Calculated properties

Within transition-state theory on rev-vdW-DF2//r2SCAN+rVV10, the reaction N-H* + Ru(EtCp)(NC4H4) → N-Ru(EtCp)* + pyrrole (Ru(EtCp)(NC4H4) = (ethylcyclopentadienyl)(pyrrolyl)ruthenium) at a full inhibitor layer of acetylacetone (enol) (bound by Hacac + NH2* → C5H7O2* + NH3; 3.4 per nm²) on a-Si3N4 with 4.3 NH2/nm² and 4.3 NH/nm² (10 Pa gas pressure, 1.16 nm² cell) (remark: not checked against measurements; from a constrained structure, not a true saddle; its edge-sharing tetrahedra may be unusually reactive; one patch of a glass that a learned potential made; the final products' energy is unknown; the slab has a lower form; with estimated vibrations) is found to have a common logarithm of the net per-site reaction rate in s⁻¹ at 150 °C, competition from other reactions ignored of -64.1, a common logarithm of the net per-site reaction rate in s⁻¹ at 250 °C, competition from other reactions ignored of -52.2 and a common logarithm of the net per-site reaction rate in s⁻¹ at 350 °C, competition from other reactions ignored of -44.1.

Within transition-state theory on rev-vdW-DF2//r2SCAN+rVV10, the reaction MoOCl4 → MoOCl3* + Cl* at a full inhibitor layer of trimethoxy(propyl)silane (bound by Si(nPr)(OMe)3 → SiC5H13O2* + CH2O* + ½ H2; 2.0 per nm²), less one molecule per cell, on bare (110) face of tungsten (10 Pa gas pressure, 1.48 nm² cell) (remark: not checked against measurements; an unconfirmed saddle; other bonds change too; the product can fall back, so it assumes a further step that takes 1 s; the reference layer relaxed to a lower form; with estimated vibrations) is found to have a common logarithm of the net per-site reaction rate in s⁻¹ at 250 °C, competition from other reactions ignored of 3.9, a common logarithm of the net per-site reaction rate in s⁻¹ at 400 °C, competition from other reactions ignored of 3.3 and a common logarithm of the net per-site reaction rate in s⁻¹ at 550 °C, competition from other reactions ignored of 2.7.

Within transition-state theory on optB88-vdW//r2SCAN+rVV10, the reaction Ru(EtCp)2 → C14H17Ru* + H* (by C-H scission; Ru(EtCp)2 = bis(ethylcyclopentadienyl)ruthenium) at a full inhibitor layer of 3-hexyne (bound by hexyne → C6H9* + ½ H2; 3.2 per nm²), less one molecule per cell, on bare (0001) face of ruthenium (10 Pa gas pressure, 1.57 nm² cell) (remark: not checked against measurements; assumes that the H is carried off; with estimated vibrations) is found to have a common logarithm of the net per-site reaction rate in s⁻¹ at 150 °C, competition from other reactions ignored of -1.3, a common logarithm of the net per-site reaction rate in s⁻¹ at 250 °C, competition from other reactions ignored of -1.4 and a common logarithm of the net per-site reaction rate in s⁻¹ at 350 °C, competition from other reactions ignored of -1.4.

Within transition-state theory on r2SCAN+rVV10, the reaction O-H* + Hf(NMe2)4 → O-Hf(NMe2)3* + HNMe2 (Hf(NMe2)4 = tetrakis(dimethylamido)hafnium) at a full inhibitor layer of 1,2,4-triazole (bound by triazole + OH* → C2H2N3* + H2O; 3.4 per nm²) on amorphous SiO2 with 4.1 OH per nm² (1.45 nm² cell, gas at 10 Pa) (remark: not checked against measurements; a higher saddle may lie on the way; an unconfirmed saddle; one patch of a glass that a learned potential made; other bonds change too; the slab has a lower form; with estimated vibrations) is found to have a common logarithm of the net per-site reaction rate in s⁻¹ at 150 °C, competition from other reactions ignored of -4.5, a common logarithm of the net per-site reaction rate in s⁻¹ at 250 °C, competition from other reactions ignored of -4.6 and a common logarithm of the net per-site reaction rate in s⁻¹ at 350 °C, competition from other reactions ignored of -4.6.

Within transition-state theory on rev-vdW-DF2//r2SCAN+rVV10, the reaction O-H* + Hf(NMe2)4 → O-Hf(NMe2)3* + HNMe2 (Hf(NMe2)4 = tetrakis(dimethylamido)hafnium) at a full inhibitor layer of ethanethiol (bound by EtSH + OH* → C2H5S* + H2O; 3.3 per nm²) on amorphous HfO2 surface bearing 6.7 OH groups per nm² (10 Pa gas pressure, 1.19 nm² cell) (remark: not checked against measurements; from a constrained structure, not a true saddle; one patch of a glass that a learned potential made; with estimated vibrations) is found to have a common logarithm of the net per-site reaction rate in s⁻¹ at 150 °C, competition from other reactions ignored of -12.5, a common logarithm of the net per-site reaction rate in s⁻¹ at 250 °C, competition from other reactions ignored of -11.1 and a common logarithm of the net per-site reaction rate in s⁻¹ at 350 °C, competition from other reactions ignored of -10.2.

The reaction TaCl5 → TaCl4* + Cl* at a full inhibitor layer of butanethiol (bound by BuSH → C4H9S* + ½ H2; 5.9 per nm²) on bare (110) face of molybdenum (10 Pa gas pressure, 1.54 nm² cell) was studied in transition-state theory on optB88-vdW//r2SCAN+rVV10 (remark: not checked against measurements; from a constrained structure, not a true saddle; its electronic state is in doubt; the final products' energy is unknown; the inhibitors move aside, over an unknown barrier; the top may be a constrained point on the way into the layer; with estimated vibrations), where its common logarithm of the net per-site reaction rate in s⁻¹ at 250 °C, competition from other reactions ignored equals -26.5, its common logarithm of the net per-site reaction rate in s⁻¹ at 400 °C, competition from other reactions ignored equals -20.8 and its common logarithm of the net per-site reaction rate in s⁻¹ at 550 °C, competition from other reactions ignored equals -17.1.

Within transition-state theory on optB88-vdW//r2SCAN+rVV10, the reaction MoCl5 → MoCl4* + Cl* at a full inhibitor layer of butylphosphonic acid (bound by BuPO3H2 + OH* → PC4H10O3* + H2O; 5.4 per nm²), less one molecule per cell, on amorphous Al2O3 surface bearing 7.2 OH groups per nm² (10 Pa gas pressure, 1.11 nm² cell) (remark: not checked against measurements; a surface atom is drawn up, over an unknown barrier; an unconfirmed saddle; one patch of a glass that a learned potential made; the product can fall back, so it assumes a further step that takes 1 s; the reference layer relaxed to a lower form; the slab has a lower form; with estimated vibrations) is found to have a common logarithm of the net per-site reaction rate in s⁻¹ at 250 °C, competition from other reactions ignored of -8.9, a common logarithm of the net per-site reaction rate in s⁻¹ at 400 °C, competition from other reactions ignored of -7.5 and a common logarithm of the net per-site reaction rate in s⁻¹ at 550 °C, competition from other reactions ignored of -7.9.